{"compound": "gaseous AuBr3⁻", "system": "doublet, anion of: gold tribromide", "method": "ωB97X-D3(BJ)", "ZPE [eV]": 0.051}
{"compound": "gaseous GaMe2(OPh)⁺", "system": "doublet, cation of: dimethyl(phenoxo)gallium", "method": "ωB97X-D3(BJ)", "ZPE [eV]": 4.547}
{"compound": "gaseous TiF2(NH3)⁺", "system": "doublet, cation of: amminedifluorotitanium", "method": "ωB97X-D3(BJ)", "ZPE [eV]": 1.180, "harmonic frequency of the softest vibrational mode [1/cm]": 93, "maximum harmonic vibrational wavenumber [1/cm]": 3537}
{"compound": "gaseous [(AlMe2Cl)2]⁻", "system": "doublet, rearranged, anion of: chlorodimethylaluminium dimer", "method": "ωB97X-D3(BJ)", "ZPE [eV]": 3.959}
{"compound": "gaseous GaCl2(dmae)⁺", "system": "doublet, cation of: dichloro(2-dimethylaminoethoxo)gallium", "method": "ωB97X-D3(BJ)", "ZPE [eV]": 4.025}
{"compound": "gaseous TaCl4(OtBu)⁺", "system": "doublet, cation of: (tert-butoxo)tetrachlorotantalum", "method": "ωB97X-D3(BJ)", "ZPE [eV]": 3.584}
{"compound": "gaseous WF2(NH2)⁻", "system": "triplet, anion of: amidodifluorotungsten", "method": "ωB97X-D3(BJ)", "ZPE [eV]": 0.764, "harmonic frequency of the softest vibrational mode [1/cm]": 128, "maximum harmonic vibrational wavenumber [1/cm]": 3607}
{"compound": "gaseous SiF2(OH)⁺", "system": "singlet, cation of: difluoro(hydroxo)silicon", "method": "ωB97X-D3(BJ)", "ZPE [eV]": 0.566, "harmonic frequency of the softest vibrational mode [1/cm]": 300, "maximum harmonic vibrational wavenumber [1/cm]": 3812}